HSE06 gives CoNi2Si2 in #139 a largest local spin magnetic moment μ_spin of 1.882 Bohr magnetons. RPA@PBEsol gives FePd5 in P4/mmm (remark: doubtful: it includes the strain energy of another functional's geometry) a ΔEf of -0.12 eV atom⁻¹. r2SCAN predicts that V2W2Mo3 in #12 has a mean atomic volume of 15.1 Å3/atom. r2SCAN predicts that RhGe2 in Fm-3m has a c44 of 21.83 GPa, a Poisson's ratio νH in the Hill approximation of 0.436 and an aggregate compressional wave velocity VP of 4.511 km/s. PBEsol gives CoNi2PdGe4 in #6 (on the lattice of CoPt2PdGe4) a mean nearest-neighbour (NN) spacing of 2.405 Å and an average of the 10 shortest interatomic distances from the Ni site of 2.676 Å. r2SCAN gives Ni7Co in #166 a net magnetic moment μ of 0.80 Bohr magnetons per atom. RPA@r2SCAN predicts that BaPtGe2 in #166 has a ΔEf of -0.70 eV atom⁻¹. MACE-MPA-0 (machine-learned potential) gives MnFe4PdNi2 in #47 a ΔEf of 0.02 eV atom⁻¹.